Computed values

formula; space group; system; theory; static frequency of the lowest optical mode at Γ at 300 K by SCPH in a learned potential [cm⁻¹]
cubic AgF; Fm-3m; temperature: 300; PET-MAD, anharmonic (SCPH), static frequency at 300 K (on a structure that the potential relaxed and DFT didn't); 167
RbSeO2F; Pc; temperature: 300; PET-OMAD, anharmonic (SCPH), static frequency at 300 K (on a structure that the potential relaxed and DFT didn't); 40
Zr4CN3; P4/mmm; temperature: 300; PET-OMAD, anharmonic (SCPH), static frequency at 300 K, on a structure that the potential relaxed and DFT didn't; 136
trigonal ordered Cs0.25Rb0.25Na0.5O; P-3m1; temperature: 300; PET-OMat, anharmonic (SCPH), static frequency at 300 K (on a structure that the potential relaxed and DFT didn't); 46
tetragonal Ni2NbMgSb2; P-4m2; temperature: 300; PET-OMAD, anharmonic (SCPH), static frequency at 300 K, on a structure that the potential relaxed and DFT didn't; 105
CuScSe2; P21/m; temperature: 300; PET-MAD, anharmonic (SCPH), static frequency at 300 K, on a structure that the potential relaxed and DFT didn't; 55
monoclinic WAlO4; C2/m; temperature: 300; PET-MAD, anharmonic (SCPH), static frequency at 300 K, on a structure that the potential relaxed and DFT didn't; 161
rhombohedral BiAg2NaCl6; R-3; temperature: 300; PET-OMAD, anharmonic (SCPH), static frequency at 300 K (on a structure that the potential relaxed and DFT didn't); 24
tetragonal Y4O4TeSe; P4/mmm; temperature: 300; PET-OMat, anharmonic (SCPH), static frequency at 300 K, on a structure that the potential relaxed and DFT didn't; 25